First-principles data

[PBE0-D3(BJ)/SMD//B3LYP-D4] the aqueous cleavage of the Ge-F bond of Ge(OH)3-F by HCl, 3 further explicit waters, etchant at 1 mol/L, its parts already together, associative path (remark: this method missed its lab check; the change with temperature is unreliable): common logarithm of the transition-state theory (TST) rate per bond per second with 1 molar pre-associated etchant at 80 °C = 6.9
[r2SCAN+rVV10] NH2 adsorbed on Ir(111), with a quarter layer of O in fcc hollows (2×2), coverage 0.98 per nm², intact: energy cost of deforming the surface to its adsorbed geometry = 0.37 eV, adsorbate strain energy (distortion/interaction analysis) = 0.04 eV, E_int between the deformed adsorbate and surface = -3.18 eV, nonlocal correlation contribution to the adsorption energy (dispersion) = -0.20 eV, ΔZPE_ads = 0.23 eV, maximum harmonic frequency of the adsorbate = 3524 cm^-1
[CCSD(T)//PBE0-D3(BJ)] gas-phase reaction InH2(OH) → InH(OH) + H (remark: not checked against measurements): bond dissociation enthalpy, ΔH_298 = 292.6 kJ mol⁻¹
[r2SCAN+rVV10] one Ni atom on a free-standing graphene membrane with an O-substituted one-ring nanopore (6 C atoms missing, 6 rim atoms replaced by O), activated state for permeation through the membrane (remark: the saddle is unconfirmed): atom-to-midplane distance of the sheet = 1.98 Å, q_Bader(Ni) = 0.20 e, m_Hirshfeld(Ni) = 1.98 μB, net spin moment = 2 μB, shortest nickel–oxygen distance = 2.12 Å, shortest nickel–carbon distance = 2.33 Å
[RPBE-D3//r2SCAN+rVV10] SiCl₂/Si(100)-(2×1) with OH and H on opposite ends of each dimer and every OH on the same side of the row, undissociated, 0.85 molecules/nm² (remark: not checked against measurements; at best metastable, as a reacted form is lower in r2SCAN+rVV10): adsorption energy, defined as E(adsorbate/surface) − E(surface) − E(free adsorbate) = -0.92 eV
[r2SCAN+rVV10] bare Co(0001) surface, tetrakis(dimethylamido)hafnium adsorbed on a full inhibitor layer of acetic acid (bound by AcOH → C2H3O2* + ½ H2; 6.8 per nm²), less one molecule per cell,, A = 1.47 nm² per cell (remark: not checked against measurements; the inhibitors move aside, over an unknown barrier): adsorption energy for molecular (undissociated) adsorption, negative if favourable = -0.61 eV
[HSE06 on r2SCAN geometries] amorphous InGaZnO₄ quenched at 3 K/ps, In atom (bonded to 6 O at 2.10 to 2.24 Å), pristine, quenched model 4 (remark: such values missed their lab check, which had only other elements; a learned potential made the glass; the sign means little, as η is near 1): ¹¹⁵In nuclear quadrupole coupling constant (C_Q) = -140 MHz
[r2SCAN on r2SCAN+rVV10 geometries] α-cristobalite SiO2(101) with 4.9 single silanols per nm², surface O atom (bonded to H and Si, and to Sn of the adsorbate; donating an H bond to O; 0.3 Å below the adsorbate-free surface's top heavy atom) beside intact adsorbed Sn(OMe)4, coverage 0.61 per nm²: ground-state Bader charge of O = -1.47 e, atoms-in-molecules (AIM) charge on O with the core vacancy present and its charge counted = -0.89 e
[r2SCAN+rVV10] bare Cu(111) surface, tricarbonyl(trimethylenemethane)ruthenium adsorbed on a full inhibitor layer of methanesulfonic acid (bound by MeSO3H → CH3SO3* + ½ H2; 5.4 per nm²), less one molecule per cell,, A = 1.48 nm² per cell (remark: the reference layer relaxed to a lower form): shortest distance from the molecule's O to the surface's Cu = 3.04 Å, Ru height of the precursor above the pristine layer's top heavy atom = 1.6 Å, Bader charge of the adsorbate = 0.00 e
[r2SCAN+rVV10] H-covered Si(001)-2×1, strained by −3.0% in its plane, neutral Pb atom on Si's site, 2.22 nm² cell: mean length of the Pb atom's bonds to the host (in the top atomic layer) = 2.62 Å, mean length of the Pb atom's bonds to the host (in the second atomic layer) = 2.60 Å, mean length of the Pb atom's bonds to the host (in the third atomic layer (between the dimer rows)) = 2.57 Å, mean length of the Pb atom's bonds to the host (in the third atomic layer (under a dimer row)) = 2.56 Å, mean length of the Pb atom's bonds to the host (in the fourth atomic layer (between the dimer rows)) = 2.57 Å, mean length of the Pb atom's bonds to the host (in the fourth atomic layer (under a dimer row)) = 2.53 Å
[PBE0-D3(BJ)//ωB97X-D3(BJ)] gaseous MoCl4(OMe), name: tetrachloro(methoxo)molybdenum (remark: not checked against measurements): vertical ionization potential = 8.86 eV, adiabatic IP = 8.53 eV, vertical electron affinity (VEA) = 3.07 eV, EA_ad = 3.55 eV, anion vertical detachment energy = 3.85 eV
[optB88-vdW//rev-vdW-DF2] reaction Ru(CH3)Cp(CO)2(g) + 6 NH3(g) → Ru(s) + 6 HCN(g) + 2 CO(g) + 10 H2(g) (remark: this method missed its lab check, putting depositions too far uphill): ΔEel for the reaction = 13.54 eV, free energy of reaction, ΔGr, at 200 °C and a partial pressure of 1 bar for each gas = 4.13 eV, free energy of reaction, ΔGr, at 300 °C and a partial pressure of 1 bar for each gas = 2.66 eV, free energy of reaction, ΔGr, at 400 °C and a partial pressure of 1 bar for each gas = 1.17 eV